LC-ωPBE-D3(BJ)/SMD//B3LYP-D4 predicts that the aqueous cleavage of the Sn-O bond of Sn(OH)3-OSn(OH)2CH3 (a cluster model of a tin-oxo resist) by HF (3 further explicit waters, etchant at 1 mol/L, a path on which the metal first binds the new group) (remark: this method missed its lab check; includes the metal's uptake of water; the metal may hold too few waters; forms with a further bridge, which can be much lower, were left out) has a Gibbs energy change ΔG for forming the prereaction complex from the separated reactants at 25 °C of -46.3 kJ mol⁻¹, a free energy of TS1 (Sn–F formation with H transfer) relative to the isolated reactants at 25 °C of -13.7 kJ mol⁻¹, a Gibbs free energy change from the separated reactants to the bond-intact intermediate bearing a new non-water ligand on the metal center at 25 °C of -69.2 kJ mol⁻¹, a ΔG(isolated reactants → transition state 2) for cleavage of the Sn–O bond at 25 °C of -32.3 kJ mol⁻¹ and a Gibbs free energy change from the separated reactants to the product complex at 25 °C of -61.3 kJ mol⁻¹.

RPBE//r2SCAN+rVV10 gives the removal of one surface atom as LaF3(g) on initially bare hexagonal La2O3(0001), after adsorbing 11.6 HF per nm² (1.20 nm² cell) (remark: not checked against measurements; a rebuilt layer, which a real surface needn't reach; an upper bound) an energy required for removal at the least strongly held site found, any ligands being taken from the surface of 2.16 eV.

r2SCAN on HSE06 geometries gives the Cl_O-Cl_O associate in α-Al2O3 (space group R-3c) (charge +1, spin 1/2, about C1 symmetry, nucleus: O with 4 Al at 1.84 to 1.97 Å, 2.6 Å from the atom with the most spin) (remark: this charge is never the stable one; in a test radical the isotropic part was over 25% off the all-electron value) a ¹⁷O hyperfine coupling (A_xx + A_yy + A_zz)/3 of -134 MHz and a ¹⁷O dipolar hyperfine coupling T (A∥ = a_iso + 2T) of -12.4 MHz.

binary-encounter-Bethe (BEB) theory on G0W0 levels//ωB97X-D3(BJ) gives gaseous AsH2(hmds) (name: (bis(trimethylsilyl)amino)arsine) (remark: not checked against measurements) an energy of the electron-impact ionisation cross-section maximum of 67 eV.

harmonic transition-state theory on RPBE//rev-vdW-DF2 predicts that dissociation of Rh(acac)(CO)2* into Rh(CO)2* and acac* on Rh(211) holding 11.2 H adatoms per nm² (1.78 nm² cell, acac: acetylacetonate) (remark: may be too fast, as any rise to the separated fragments isn't counted) has a base-10 logarithm of the forward reaction rate constant in s⁻¹ at 200 °C of 8.6, a base-10 logarithm of the forward reaction rate constant in s⁻¹ at 300 °C of 9.3, a base-10 logarithm of the forward reaction rate constant in s⁻¹ at 400 °C of 9.8 and a log10 of the reactive uptake coefficient at 300 °C, excluding site blocking by the layer of -6.3.

r2SCAN+rVV10 predicts that a bilayer of GaSe-type Ga2SSe (S-Ga-Ga-Se from the bottom) on ZrS2 sliding from AbC AbbA to AbC BccB stacking (anion positions in capital letters, lowest plane first, strained to remove the lattice mismatch) (remark: not checked against measurements) has a unit-cell parameter of 3.670 angstrom, an in-plane strain ε_xx = ε_yy of the ZrS2 layer of -0.18 %, a biaxial strain of the GaSe-type Ga2SSe (S-Ga-Ga-Se from the bottom) layer of 0.16 %, a magnitude of the electrostatic potential step across a lone GaSe-type Ga2SSe layer on this lattice of 0.215 V, a change in the vacuum-to-vacuum electric potential difference, top minus bottom of -13.9 mV and a half the magnitude of the change in 2D out-of-plane polarization on switching of 0.061 pC/m.

PBEsol predicts that α-PbO2-type TiO2 with 1 Be for Ti and 1 W for Ti in 16 formula units (lowest arrangement found, stress-free) (remark: the same calculation in r2SCAN+rVV10 missed its lab check; the rutile cell is partly reconstructed; the rutile cell can't hold a distortion that may lower it; the α-PbO2-type cell is partly reconstructed; these methods wrongly put other TiO2 phases below rutile; the α-PbO2-type cell's phonons weren't tested) has a total-energy difference (this phase minus rutile) of -2.5 meV per formula unit.

PBEsol predicts that a single Zn adatom on monolayer h-BN (remark: the same calculation in r2SCAN+rVV10 missed its lab check on barriers; a barrier under about 0.01 eV isn't resolved) has a lowest hopping diffusion barrier of 0.006 eV.

r²SCAN predicts that a Ga atom (bonded to 4 O; 3.58 Å from the defect) at an O vacancy (charge +2; the missing O was bonded to 3 Ga; nearest metals Ga at 2.1 Å, Ga at 2.2 Å, Ga at 3.0 Å, Ga at 3.1 Å and Ga at 3.3 Å) in Ga2O3 in the amorphous state (remark: not checked against measurements; a learned potential made the glass; without the cell's charged background, about 0.2 eV higher per unit of positive charge; with the core hole its sign may differ) has an initial-state Ga 1s core-level shift (CLS) from the mean Ga binding energy in the defect-free film of 0.28 eV and an initial-state contribution to the Ga 1s binding energy shift, referenced to the same atom with no defect present of 0.08 eV.

r²SCAN gives the V_La-Hf_Al associate in rhombohedral LaAlO3 (charge -2, atom: O with 2 Al at 1.87 to 1.88 Å and 3 La at 2.59 to 2.66 Å, 2.7 Å from the defect) a ground-state Bader charge of O of -1.56 e and a defect-induced change in the Bader charge on oxygen of -0.01 e.

r²SCAN gives a W_Ga center in zinc-blende GaP (in the q = -1 charge state) (remark: such values missed their lab check, which had only other elements; one k-point can split like atoms by about 0.3 eV) a P 2p binding-energy shift from the defect-free crystal in the initial-state approximation (average of 4 atoms 2.3 Å from the defect center) of -0.52 eV, a Ga 2p binding-energy shift from the defect-free crystal in the initial-state approximation (average of 3 atoms 3.8 Å from the defect center) of -0.37 eV and a Ga 2p binding-energy shift from the defect-free crystal in the initial-state approximation (average of 8 atoms 3.9 Å from the defect center) of -0.38 eV.

r²SCAN gives an O atom (bonded to 1 Ga and 3 Zn; 3.32 Å from the defect) at interstitial H (charge -1; as a hydroxyl; nearest metals Zn at 2.2 Å, Zn at 2.3 Å, Zn at 2.3 Å, Zn at 2.4 Å and Zn at 2.5 Å) in a-GaZnO (Ga:Zn = 1:5) (remark: not checked against measurements; a learned potential made the glass; it may ionize in a larger cell; metals trap two of the electrons, and in HSE06 such forms are almost never as stable as charge +1; without the cell's charged background, about 0.2 eV higher per unit of positive charge; with the core hole its sign may differ) an initial-state O 1s core-level shift (CLS) from the mean O binding energy in the defect-free film of -0.01 eV and an initial-state contribution to the O 1s binding energy shift, referenced to the same atom with no defect present of 0.20 eV.

DD-PBE0 on HSE06 geometries predicts that the N_O-N_O associate in polar orthorhombic HfO2 (space group Pca21) (charge -1, spin 1/2, on the O site with 3 Hf at a mean 2.10 Å and the O site with 4 Hf at a mean 2.18 Å, about C1 symmetry, nucleus: Hf with 2 N at 2.10 to 2.15 Å and 5 O at 2.12 to 2.21 Å, 2.1 Å from the atom with the most spin) (remark: this charge is never the stable one; the electron may be partly the host's own) has a spin density integrated over the atom's Voronoi cell of -0.011 electrons.

HSE06 predicts that the V_Ga-N_As associate in zinc-blende GaAs (space group F-43m) (most favourable atomic arrangement for each defect charge) (remark: the spin is unsure) has a ΔV_rel (q = -1, E_F = E_V) of -30.5 Å³, an Ω_rel for q = -1 with E_F at the conduction-band minimum of -49.4 Å³, a sensitivity of the defect formation energy to biaxial tensile strain in the (001) plane, charge state -1, electron chemical potential at the VBM of 158 meV/%, a strain derivative of the defect formation energy for uniaxial stress along [110] (tensile strain positive), charge state -1, E_F at the VBM, minimum over defect orientations of 25 meV/% and a max ∂E_form/∂ε for [110] uniaxial stress, tension positive, maximum taken over orientations, charge state q = -1, ε_F = VBM of 130 meV/%.

r2SCAN with HSE06 band edges predicts that a Si_i center in gallium aluminum phosphide Ga3AlP4 (space group P-43m) (ordered alloy, under the most favorable growth conditions for the defect, Δμ_Si = 0 eV relative to the elemental phase) (remark: a lower state may be missing; not checked against measurements) has a ΔE_f(q = +2) with the Fermi energy at the VBM of 2.32 eV, a ΔE_f(q = +1) with the Fermi energy at the VBM of 3.74 eV and a ΔE_f(q = -1) with the Fermi energy at the VBM of 6.52 eV.

optB88-vdW//rev-vdW-DF2 gives the NiCl2* + H* → NiCl* + HCl* reaction on Ni/Si-terminated NiSi(111) predosed to 2.6 H per nm² (slab cell with a surface area of 1.16 nm²) (remark: the same calculation in rev-vdW-DF2 missed its lab check on clean surfaces' barriers; the layer rearranges into a higher form than its reference, and a lower one may exist; it may split as it lands; the barrier may be too low, as DFT didn't follow the whole path) an energy barrier measured from the isolated adsorbed reactants of 1.23 eV.

HSE06 on r2SCAN geometries gives an In atom (bonded to 4 O and 1 H; to 6 O without the defect; 2.07 Å from the defect) at an O vacancy holding two H (charge +2; as one H on metal and a hydroxyl; the missing O was bonded to 1 In, 2 Ga and 1 Zn; nearest metals Ga at 1.7 Å, Zn at 2.0 Å, In at 2.2 Å, Ga at 2.9 Å and In at 3.8 Å) in amorphous oxide with a metal composition of In:Ga:Zn = 2:1:1 (remark: such values missed their lab check, which had only other elements; a learned potential made the glass) a ¹¹⁵In quadrupole coupling C_Q (eQV_zz/h) of 206 MHz.

ωB97M-V//ωB97X-D3(BJ) gives the gas-phase dissociative ionization e⁻ + MgCp(SiMe3) → MgCp + SiMe3⁺ + 2 e⁻ (remark: not checked against measurements) a thermochemical threshold at 0 K of 8.64 eV.

HSE06-D3(BJ)//r2SCAN+rVV10 gives the reaction Zr* + 4 F* + H2O(g) → Zr vacancy + ZrF3(OH)(g) + HF(g) at a top Zr atom (originally bonded to 6 F; already out on the surface, 6.4 Å from its lattice site) on fluorinated m-ZrO2(-111) with 18.0 F/nm² (reconstructed surface, 1.33 nm² cell) (remark: r2SCAN+rVV10 missed its lab check on which materials etch; the surface has many rebuilt forms, and lower ones may exist; the surface is metastable, as it has a lower form) a net reaction energy per atom removed of 2.94 eV.

LAK ΔSCF on r2SCAN geometries predicts that the metal atom (of those within 4 Å) whose 1s level changes most at interstitial H (charge +1) in amorphous oxide with a metal composition of In:Ga:Zn = 3:1:1 (remark: not checked against measurements; a learned potential made the glass; without the cell's charged background, about 0.2 eV higher per unit of positive charge; some sites aren't minima in HSE06; some sites include a lasting rearrangement of the glass) has a mean In 3d core-level binding-energy shift over 22 In sites (relative to the In mean in the defect-free film) of 0.23 eV, a lowest In 3d chemical shift from the mean indium binding energy in the defect-free film (22 sites where the atom is indium) of -0.40 eV, an In 3d core-level shift (CLS) from the mean In 3d BE of the defect-free film, maximum across the 22 sites that are In of 0.72 eV, an average In 3d chemical shift for indium bonded to 5 O (8 sites, relative to the mean indium binding energy in the defect-free film) of 0.37 eV and an average In 3d chemical shift for indium bonded to 6 O (13 sites, relative to the mean indium binding energy in the defect-free film) of 0.13 eV.

HSE06 gives As vacancy close to the In0.5Ga0.5As(110)/Al2O3 interface (0.6 Å into the In0.5Ga0.5As from interface 1, the upper (110) face of In0.5Ga0.5As against Al2O3, at a site bonded to 1 Al + 2 Ga + 1 In, Fermi level at the VBM of In0.5Ga0.5As, against grey As) (remark: one site in one model; includes a wider rearrangement of the stack; not converged with the cell's size; not checked against measurements) a defect formation energy in charge state -1 of 1.19 eV.

HSE06-D3(BJ)//r2SCAN+rVV10 gives the reaction O-H* + Si2Cl6 → O-Si(SiCl3)Cl2* + HCl (first ligand exchange; SiCl3 = trichlorosilyl) on hydroxylated monoclinic ZrO2(-111), with 2.3 terminal OH, 2.3 bridging OH and 2.3 H2O per nm² (1.33 nm² cell) (remark: not checked against measurements; other bonds change too) an energy of reaction ΔE_r (reactants and products both separated) of -0.96 eV, a reaction energy ΔE_r before product desorption, referenced to the separated reactants of -1.52 eV and an energy required to desorb the gaseous product of 0.55 eV.

rev-vdW-DF2//r2SCAN+rVV10 gives the reaction SiH4(g) → SiH3* + H* (dissociative adsorption; SiH3 goes to the In atom and H to the N atom) at two top atoms that face each other across a trough (bare In and bare N) on clean InN (10-10) (in-plane supercell area 1.61 nm²) (remark: not checked against measurements) an adsorption energy of the reactant before it reacts (negative values mean binding) of -0.37 eV and a best-site reaction energy, separated reactants to product (best of the sites found) of -1.75 eV.

r2SCAN+rVV10 gives the etch step SOCl2(g) → Cl (on 3 Y) + SOCl (on 1 O and 1 Y) (SOCl2 breaking its S-Cl bond) on Y2O3(111) (bixbyite, Ia-3, clean surface) (A_cell = 1.94 nm²) (remark: not checked against measurements) a ΔE_ads prior to reaction (< 0 when bound) of -1.23 eV and an energy change on forming the product from the separated reactants of -4.10 eV.

r2SCAN ΔSCF on HSE06 geometries predicts that a Ga atom (bonded to 3 N at 1.94 Å; 2.0 Å from the defect's centre; 1.0 Å into the Al0.25Ga0.75N from the interface at the N face (000-1) of GaN) at an N vacancy (charge +1; 1.6 Å into the Al0.25Ga0.75N from the interface at the N face (000-1) of GaN) in a stack of pseudomorphic Al0.25Ga0.75N on GaN(0001) (remark: atoms' shifts narrowly missed their lab check; one small model of the interface; the alloy is an ordered stand-in) has an E_B(Ga 2p, with defect) − E_B(Ga 2p, same atom without defect) of 0.49 eV.

r²SCAN predicts that S at the Σ3 (112) coherent twin (symmetric tilt about [1-10]) in bcc W (solute coverage 1.36 atoms/nm²) (remark: this method missed its lab check) has a segregation energy at the most favorable segregation site, referenced to the lowest-energy bulk W site (negative means segregation is favorable) of -0.74 eV.

HSE06-D3(BJ)//r2SCAN+rVV10 predicts that a neutral Sb atom on Si's site in clean germanium-terminated silicon (001) surface, 2×1 (in-plane supercell area 2.36 nm²) (remark: r2SCAN+rVV10 missed its lab check; its electronic state is in doubt; may include the trapping of the dopant's carrier; the reference's carrier lies at the surface, so it depends on that one's depth) has a segregation energy from layer 9 to layer 2, negative if favorable of -0.73 eV.

r²SCAN gives Pt_Zr substitutional defect in amorphous ZrB2 (arithmetic mean over sites) (remark: not checked against measurements; a learned potential made the glass) a substitution energy relative to bulk Pt and bulk Zr of 1.61 eV.

ωB97X-D3(BJ) gives the gas-phase protolysis Pt(CH2CHCH2)2 + CH3C(O)OH → Pt(CH2CHCH2)(CH3C(O)O) + CH3CHCH2 an entropy of reaction at 298 K and 1 bar of 15.7 J/(mol K) and a ZPE contribution to the enthalpy of reaction of -2.2 kJ mol⁻¹.

r2SCAN+rVV10 predicts that the band of the C-H stretch of CH2 bonded to C and N (mixed with the symmetric C-H stretch of CH3 bonded to N; the lower in wavenumber of 2 such; 3 modes per cell) at the reacting site after the step Si-H* + Hf(NEtMe)4 → Si-Hf(NEtMe)3* + HNEtMe on H-terminated Si0.5Ge0.5(100)-(2×1) (one H per dimer atom) (1.2 nm² per periodic cell) (remark: not checked against measurements; one random arrangement of the alloy; the product may have lower forms) has an IR band intensity per simulation cell (electric field along the surface normal) of 82 km/mol.

r2SCAN+rVV10 predicts that 4H-SiC(000-1), with one H on each top C atom, after adsorbing 24.4 O per nm² (0.98 nm² cell) (remark: a rebuilt layer, which a real surface needn't reach; from a provisional projection; on the hexagonally stacked one of this polytype's two terraces) has a ⟨ICOHP⟩ of O–Si bonds for an added O atom bound to 2 Si with at least one of them over 0.6 Å higher than itself of -8.76 eV and an O–Si bond order ⟨ICOBI⟩ for added O with 2-fold Si coordination and at least one bonded Si more than 0.6 Å above it of 0.76.

r2SCAN+rVV10 predicts that the etch step *Zn + *SH + HCl(g) → *Zn-Cl + H2S(g) (HCl turning SH into H2S) on zinc-blende ZnS(110) with H2S at 1:1 to the top-layer Zn, one third of it dissociated into SH and H (1.22 nm² slab cell) (remark: not checked against measurements; the reference surface relaxed to a lower form) has a ΔE_ads before reaction (negative if bound) of -0.37 eV, a reaction energy at infinite separation of both reactants and products of -0.40 eV and an energy of reaction at the most favorable site found, from isolated reactants to desorbed products of -0.41 eV.